Calculated properties

When an interstitial Mn atom in GaAl7N8 (space group Cm) (alloy with ordered site occupancies) is calculated with DD-RSH-CAM (remark: a lower state may be missing; this method missed its lab check on levels), the spectral width of the emission at T = 300 K (h⁺ capture, initial q = +1) is 0.63 eV.

When a Re atom occupying a Hf lattice site in hafnium(IV) silicate (space group I41/amd) is calculated with DD-RSH-CAM, the 300 K emission peak width (FWHM) for capture of a CBM electron by the +1 charge state is 0.93 eV.

We ran DFT-HSE06 on a Sb atom occupying a S lattice site in Ge4SeS3 (space group P-1) (alloy with ordered site occupancy, 2i crystallographic site with 3 adjacent germanium atoms, 2.44 Å away on average) (remark: may be too deep; a charge may not be stable; not checked against measurements) and found that its 300 K emission peak width (FWHM) for capture of a CBM electron by the 0 charge state is 0.27 eV.

When a Nb atom occupying a Cd lattice site in Mg3CdTe4 (space group P-43m) (alloy with ordered site occupancies) is calculated with DFT-HSE06, the spectral width of the emission at T = 300 K (h⁺ capture, initial q = 0) is 0.30 eV.